First-principles data

Al₇BN₈ (No. 8), K_Al, ordered alloy, 4-fold N-coordinated 4b site, mean host bond length 1.90 Å, optimal growth conditions for incorporation on this site, μ(K) = 0 eV and μ(Al) = -2.23 eV with respect to the elements by r²SCAN with HSE06 band edges (remark: a lower state may be missing; the host itself is unstable; the chemical potentials are unsure; not converged with the cell's size; not checked against measurements) -> formation energy E_f of the defect with charge -2 for a Fermi level at the top of the valence band 10.02 eV, defect formation enthalpy with the Fermi energy at midgap 4.94 eV
cubic Sc2O3 (Ia-3), Ru on Sc's site, on the 8a site with 6 O neighbours at a mean 2.12 Å, in the growth that favours it most, with chemical potentials relative to the elements of 0 eV for Ru and -6.96 eV for Sc by r²SCAN with HSE06 band edges (remark: not converged with the cell's size; not checked against measurements) -> formation energy E_f of the defect with charge +3 for a Fermi level at the top of the valence band -4.25 eV
wurtzite ZnO (No. 186), Si_O, under the most favourable growth conditions for the dopant, Δμ_Si = -2.73 eV and Δμ_O = -3.28 eV relative to the elemental phases by r²SCAN with HSE06 band edges + a hydrogenic model with r²SCAN's band mass (remark: not checked against measurements) -> formation energy E_f of the defect with charge +1 for a Fermi level at the top of the valence band 3.03 eV
2H-MoTe₂ (No. 194), Nᵢ, each chemical potential set to the energy per atom of the pure element by DFT-HSE06 (remark: not converged with the cell's size; a lower state may be missing; not checked against measurements) -> formation energy E_f of the defect with charge -1 for a Fermi level at the top of the valence band 3.25 eV
PbZrO₃ (No. 55), Asᵢ, best-case growth conditions for incorporation, μ_As = -0.07 eV with the elemental standard state as zero by r²SCAN with HSE06 band edges (remark: a lower state may be missing; an unsure finite-size correction; not checked against measurements) -> formation energy E_f of the defect with charge +5 for a Fermi level at the top of the valence band -5.87 eV
4H-SiC (P63mc), Nb on C's site, on the 2a site with 4 Si neighbours at a mean 1.89 Å, in the growth that favours it most, with chemical potentials relative to the elements of -1.08 eV for Nb and -0.33 eV for C by r²SCAN with HSE06 band edges (remark: not converged with the cell's size; the defect may not keep this charge in a larger cell; an unsure finite-size correction; not checked against measurements) -> formation energy E_f of the defect with charge +5 for a Fermi level at the top of the valence band 6.48 eV, formation energy E_f of the defect with charge +4 for a Fermi level at the top of the valence band 5.71 eV
ferroelectric LiTaO₃, Agᵢ, best-case growth conditions for incorporation, μ_Ag = 0 eV with the elemental standard state as zero by r²SCAN with HSE06 band edges (remark: a lower state may be missing; an unsure finite-size correction; the guest may have taken a host atom's site; not checked against measurements) -> formation energy E_f of the defect with charge +5 for a Fermi level at the top of the valence band -6.14 eV, formation energy E_f of the defect with charge +4 for a Fermi level at the top of the valence band -5.22 eV
alpha-quartz GeO₂ (No. 152), Cd_Ge, under the most favourable growth conditions for the dopant, Δμ_Cd = -1.98 eV and Δμ_Ge = -3.08 eV relative to the elemental phases by r²SCAN with HSE06 band edges + a polaron self-interaction correction (remark: not converged with the cell's size; not checked against measurements) -> formation energy E_f of the defect with charge -1 for a Fermi level at the top of the valence band 7.53 eV, defect formation enthalpy with the Fermi energy at midgap 4.79 eV
ZnTe (F-43m), interstitial Pt, in the growth that favours it most, with chemical potentials relative to the elements of -0.55 eV for Pt by r²SCAN+rVV10 with HSE06 band edges (remark: a lower state may be missing; the defect may not keep this charge in a larger cell; not checked against measurements) -> formation energy E_f of the defect with charge +3 for a Fermi level at the top of the valence band 2.68 eV, formation energy E_f of the defect with charge +2 for a Fermi level at the top of the valence band 2.21 eV
MgZn3Se4 (P-43m), C on Mg's site, an ordered alloy, in the growth that favours it most, with chemical potentials relative to the elements of 0 eV for C and -2.91 eV for Mg by r²SCAN with HSE06 band edges (remark: an unsure finite-size correction; not checked against measurements) -> formation energy E_f of the defect with charge -3 for a Fermi level at the top of the valence band 11.99 eV
InAl₃As₄ (No. 215), Ge_As, chemically ordered alloy, growth conditions giving the lowest formation energy, Δμ(Ge) = 0 eV, Δμ(As) = -0.78 eV with respect to elemental Ge and As by r²SCAN with HSE06 band edges (remark: not converged with the cell's size; not checked against measurements) -> formation energy E_f of the defect with charge +1 for a Fermi level at the top of the valence band 1.29 eV
rhombohedral AlF₃, Agᵢ, best-case growth conditions for incorporation, μ_Ag = 0 eV with the elemental standard state as zero by r²SCAN with HSE06 band edges (remark: a lower state may be missing; the guest may have taken a host atom's site; not checked against measurements) -> formation energy E_f of the defect with charge -1 for a Fermi level at the top of the valence band 14.97 eV
zircon (ZrSiO₄), Ba_Si, under the most favourable growth conditions for the dopant, Δμ_Ba = -5.82 eV and Δμ_Si = -7.11 eV relative to the elemental phases by r²SCAN with HSE06 band edges (remark: not converged with the cell's size; an unsure finite-size correction; not checked against measurements) -> formation energy E_f of the defect with charge +4 for a Fermi level at the top of the valence band 5.33 eV
MgZn₇Se₈ (No. 216), Si_Se, ordered-alloy host, Wyckoff position 16e, coordinated by 4 Zn atoms (mean bond length 2.47 Å), elemental reservoirs by DFT-HSE06 (remark: not checked against measurements) -> formation energy E_f of the defect with charge -2 for a Fermi level at the top of the valence band 7.91 eV
MgZnSe₂ (No. 115), Gd_Zn, ordered alloy phase, chemical potential of gadolinium set to 0 eV and of zinc to 0 eV, measured from their elemental values by r²SCAN+rVV10 with HSE06 band edges + a hydrogenic model with r²SCAN's band mass (remark: the guest's 4f shell is frozen; not checked against measurements) -> formation energy E_f of the defect with charge 0 for a Fermi level at the top of the valence band -0.70 eV
HfZrO₄ (No. 2), C_O, at the 2i position of the ordered alloy, a site surrounded by 1 Hf, 2 Zr and 1 O atoms at 2.20 Å on average, with chemical potentials set to their elemental values by DFT-HSE06 (remark: not checked against measurements) -> formation energy E_f of the defect with charge +3 for a Fermi level at the top of the valence band 0.02 eV